| crystal | system | method | remark | result |
|---|---|---|---|---|
| 2×1-reconstructed silicon (001) surface passivated with hydrogen | reaction CH3(g) + H* → CH4(g) (abstraction by a radical) at a surface Si atom, simulation box cross-sectional area: 2.36 nm2 | r²SCAN+rVV10 | not checked against measurements | reactant adsorption energy (negative if bound) -0.12 eV; overall reaction energy ΔE (isolated reactants → isolated products) -1.17 eV; reaction energy from isolated reactants to adsorbed products (before desorption) -1.30 eV; E$_{des}$ of the gas-phase product 0.13 eV |
| amorphous Si3N4 with 4.3 NH2 and 4.3 NH per nm² | etch step (*N)3SiF + HF(g) → (*N)2SiF2 + *NH (HF breaking the Si-N back bond), at the Si that starts bonded to F at 1.61, N at 1.74, N at 1.74 and N at 1.75 Å, whose 1.75 Å bond breaks, 1.16 nm² cell | r²SCAN+rVV10 | not checked against measurements; a proton is already shared or passed in the adsorbed state; one patch of a glass that a learned potential made; one site of one small amorphous model; the surface is metastable, as it has a lower form | reactant adsorption energy (negative if bound) -0.89 eV |
| clean InAs(001)-β2(2×4) | reaction SiH4(g) → SiH3* + H* (dissociative adsorption) at the two atoms of one dimer (bare As and bare As), first-layer dimer, supercell area 2.96 nm² | RPBE//r²SCAN+rVV10 | not checked against measurements | adsorption energy before reaction (negative if bound) 0.14 eV; energy change on going from the separated reactants to the product 0.47 eV |
| clean Ge(111)-2×2 with adatoms | reaction GeH3SiH3(g) → GeH2SiH3* + H* (dissociative adsorption; GeH2SiH3 goes to the Ge rest atom and H to the Ge adatom) at an adatom and the nearest rest atom (bare Ge and bare Ge), 1.66 nm² cell | HSE06-D3(BJ)//r²SCAN+rVV10 | not checked against measurements | adsorption energy before reaction (negative if bound) -0.56 eV; energy change on going from the separated reactants to the product -1.51 eV |
| H-covered GaN(0001) | reaction SiH2Cl2(g) + H* → SiH2Cl* + HCl(g) (exchange with a surface group; the molecule's Cl atom bonds to the surface group's H atom, and the rest of the molecule stays on the surface) at a surface Ga atom, H on three top atoms in four, 1.05 nm² cell | ωB97M-V//r²SCAN+rVV10 | not checked against measurements | adsorption energy before reaction (negative if bound) -0.80 eV; reaction energy ΔE, separated reactants → separated products 0.69 eV; reaction energy from separated reactants to adsorbed products, before desorption -0.15 eV; desorption energy of the gas-phase product 0.84 eV |
| fluorinated wurtzite ZnO(10$\bar{1}$0) slab with 11.9 F per nm² of surface | etch step *ZnF2 + HCl(g) → *ZnF2-Cl + H (on 1 O), where Cl is shared with Zn (HCl splitting its H-Cl bond), simulation box with 1.34 nm² in-plane area | rev-vdW-DF2//r²SCAN+rVV10 | not checked against measurements; the surface is metastable, as it has a lower form | reactant adsorption energy (negative if bound) -0.27 eV; E$_{rxn}$ (product minus isolated reactants) -0.90 eV |
| bare monoclinic WO3(001) | reaction H2 → H* + H* (dissociative adsorption), 1.08 nm² cell | rev-vdW-DF2//r²SCAN+rVV10 | not checked against measurements | adsorption energy before reaction (negative if bound) -0.13 eV; energy change on going from the separated reactants to the product 0.89 eV |
| bare (110)-oriented rutile SnO$_2$ surface | etch step CH2F2(g) → CH2F (on 1 O and 1 Sn) + F (on 1 Sn) (CH2F2 breaking its C-F bond), simulation box with 1.29 nm² in-plane area | r²SCAN+rVV10 | not checked against measurements; sensitive to the slab's thickness | reactant adsorption energy (negative if bound) -0.98 eV; E$_{rxn}$ (product minus isolated reactants) -2.46 eV |
| bare GaAs(110) | reaction ZnEt2 → ZnEt* + Et* (dissociative adsorption), 1.35 nm² cell | HSE06-D3(BJ)//r²SCAN+rVV10 | not checked against measurements | adsorption energy before reaction (negative if bound) -1.12 eV; energy change on going from the separated reactants to the product -1.81 eV |
| amorphous SiO2 with 4.1 F per nm² | etch step (*O)SiF3 + HF(g) → *OH + SiF4(g) (HF breaking the last Si-O back bond; once the site has reacted with 2 HF), at the Si that starts bonded to F at 1.56, F at 1.57, F at 1.57 and O at 1.60 Å, whose 1.60 Å bond breaks, 1.45 nm² cell | HSE06-D3(BJ)//r²SCAN+rVV10 | not checked against measurements; one patch of a glass that a learned potential made; one site of one small amorphous model; the surface is metastable, as it has a lower form | reactant adsorption energy (negative if bound) -0.35 eV; overall reaction energy (isolated reactants to isolated products) 0.03 eV; reaction energy from separated reactants to adsorbed products -0.31 eV; desorption energy E$_{des}$ of the volatile product 0.34 eV |
| bare InP (110) surface | reaction Sb(CH3)3(g) → Sb(CH3)2* + CH3* (dissociative adsorption; Sb(CH3)2 goes to the P atom and CH3 to the In atom) at two bonded surface atoms (bare In and bare P), simulation box cross-sectional area: 1.47 nm2 | r²SCAN+rVV10 | not checked against measurements | reactant adsorption energy (negative if bound) -1.11 eV; relative energy of the product (non-interacting reactants taken as zero) -1.24 eV |
| fluorinated (0001)-oriented alpha-phase Al$_2$O$_3$, fluorine areal density 15.3×10¹⁴ cm⁻² | ligand transfer F* + TiCl4 → Cl* + TiFCl3, which hands Cl to a top Al atom (originally bonded to 3 O and 3 F; already with 1 Cl in place of as many F), periodic surface cell, 1.37 nm² in area | r²SCAN+rVV10 | not checked against measurements | adsorption energy before reaction (negative if bound) -0.36 eV; E$_{rxn}$ for the most stable form of the surface found, isolated reactants to isolated products 1.13 eV |
| hydroxylated bixbyite In$_2$O$_3$(111), OH_br density = 3.4 nm⁻² (br = bridging) | reaction O-H* + InEt2(hmds) → O-InEt2* + SiMe3(NHSiMe3) (first ligand exchange; hmds = bis(trimethylsilyl)amido), slab model with a 1.78 nm² lateral cell | RPBE//r²SCAN+rVV10 | not checked against measurements | adsorption energy before reaction (negative if bound) 0.35 eV; reaction energy ΔE, separated reactants → separated products -0.07 eV; reaction energy at the most stable site found, from separated reactants to separated products -0.80 eV; reaction energy from separated reactants to adsorbed products, before desorption 0.23 eV; desorption energy of the gas-phase product -0.30 eV |
| bare (010) face of alpha-phase MoO$_3$ | ligand transfer O* + SOBr2 → O-SOBr* + Br*, which hands Br to a top Mo atom (originally bonded to 6 O), periodic surface cell, 1.29 nm² in area | r²SCAN+rVV10 | not checked against measurements; the slab may be too thin | adsorption energy before reaction (negative if bound) -0.42 eV; energy change from the separated reactants to the product 1.01 eV |
| amorphous Si$_2$N$_2$O with NH$_2$, OH and NH surface densities of 1.7, 3.4 and 3.4 nm⁻², respectively | etch step (*NH)(*O)Si(OH)2 + H2O(g) → (*O)Si(OH)3 + *NH2 (H2O breaking the Si-N back bond; once the site has reacted with 1 H2O), Si site with initial Si-O bond lengths of 1.62, 1.63 and 1.66 Å and Si-N of 1.71 Å, cleavage of the 1.71 Å bond, 1.18 nm² surface cell | r²SCAN+rVV10 | not checked against measurements; one patch of a glass that a learned potential made; one site of one small amorphous model; the surface is metastable, as it has a lower form | reactant adsorption energy (negative if bound) -0.75 eV; reaction energy E$_{rxn}$ of product formation at the best site located, referenced to infinitely separated reactants 0.68 eV |
| bare In0.5Ga0.5As(110) | etch step COF2(g) → COF (on 1 As) + F (on 1 In) (COF2 breaking its C-F bond), 1.46 nm² cell | HSE06-D3(BJ)//r²SCAN+rVV10 | not checked against measurements; the adsorbed state is a chemically bound adduct; the alloy is an ordered stand-in; the path starts from an adduct | reactant adsorption energy (negative if bound) -0.36 eV |